LaPd₂Zn₃ in P6/mmm, No. 191 by DFT-r2SCAN (remark: metallic, and in good metals electrons carry most of the heat) -> Pugh's ratio B/G 3.11, P-wave velocity V_P 4.22 km/s, transverse wave speed c_T 2.00 km/s, mean acoustic wave velocity 2.25 km/s, θ_Debye 255 K, theoretical minimum κ_L 0.66 W/(m K)
potassium selenate tellurate in C2/c, No. 15 by DFT-r2SCAN -> Pugh's ratio B/G 2.34, P-wave velocity V_P 3.70 km/s, transverse wave speed c_T 1.93 km/s, mean acoustic wave velocity 2.16 km/s, θ_Debye 279 K, theoretical minimum κ_L 0.79 W/(m K)
Ti3NbGe2C2 in P3m1 by DFT-r2SCAN (remark: metallic, and in good metals electrons carry most of the heat) -> Pugh's ratio B/G 1.72, P-wave velocity V_P 7.09 km/s, transverse wave speed c_T 4.06 km/s, mean acoustic wave velocity 4.51 km/s, θ_Debye 564 K, theoretical minimum κ_L 1.5 W/(m K)
rock-salt manganese mononitride in Fm3̄m, No. 225 by DFT-r2SCAN (remark: metallic, and in good metals electrons carry most of the heat) -> Pugh's ratio B/G 1.56, P-wave velocity V_P 7.78 km/s, transverse wave speed c_T 4.57 km/s, mean acoustic wave velocity 5.07 km/s, θ_Debye 721 K, theoretical minimum κ_L 2.1 W/(m K)
Mn₆AlGe in Pm3̄, No. 200 by DFT-r2SCAN (remark: metallic, and in good metals electrons carry most of the heat) -> Pugh's ratio B/G 1.17, P-wave velocity V_P 5.03 km/s, transverse wave speed c_T 3.18 km/s, mean acoustic wave velocity 3.50 km/s, θ_Debye 430 K, theoretical minimum κ_L 1.1 W/(m K)
BaAlSn3 in Cmcm by DFT-r2SCAN (remark: metallic, and in good metals electrons carry most of the heat) -> Pugh's ratio B/G 3.02, P-wave velocity V_P 3.38 km/s, transverse wave speed c_T 1.62 km/s, mean acoustic wave velocity 1.82 km/s, θ_Debye 175 K, theoretical minimum κ_L 0.38 W/(m K)
Ti8Al4C3O in P-3m1 by DFT-r2SCAN (remark: metallic, and in good metals electrons carry most of the heat) -> Pugh's ratio B/G 1.27, P-wave velocity V_P 8.64 km/s, transverse wave speed c_T 5.35 km/s, mean acoustic wave velocity 5.90 km/s, θ_Debye 736 K, theoretical minimum κ_L 1.9 W/(m K)
LaPd₂ in Cmcm, No. 63 by DFT-r2SCAN (remark: metallic, and in good metals electrons carry most of the heat) -> Pugh's ratio B/G 3.67, P-wave velocity V_P 3.79 km/s, transverse wave speed c_T 1.70 km/s, mean acoustic wave velocity 1.91 km/s, θ_Debye 206 K, theoretical minimum κ_L 0.52 W/(m K)
Sr7H12Cl2 in P-6 by DFT-r2SCAN -> Pugh's ratio B/G 1.40, P-wave velocity V_P 4.82 km/s, transverse wave speed c_T 2.91 km/s, mean acoustic wave velocity 3.22 km/s, θ_Debye 380 K, theoretical minimum κ_L 0.93 W/(m K)
Y₅GaS₉ in P1̄, No. 2 by r2SCAN+rVV10 -> Pugh's ratio B/G 1.83, P-wave velocity V_P 5.07 km/s, transverse wave speed c_T 2.85 km/s, mean acoustic wave velocity 3.17 km/s, θ_Debye 322 K, theoretical minimum κ_L 0.70 W/(m K)
Mg₂(PO₄)Cl in Pna2₁, No. 33 by DFT-r2SCAN -> Pugh's ratio B/G 2.12, P-wave velocity V_P 6.84 km/s, transverse wave speed c_T 3.68 km/s, mean acoustic wave velocity 4.11 km/s, θ_Debye 520 K, theoretical minimum κ_L 1.4 W/(m K)
Ba₅In₄Te₄Se₇ in Imm2, No. 44 by r2SCAN+rVV10 -> Pugh's ratio B/G 2.34, P-wave velocity V_P 3.11 km/s, transverse wave speed c_T 1.63 km/s, mean acoustic wave velocity 1.82 km/s, θ_Debye 167 K, theoretical minimum κ_L 0.34 W/(m K)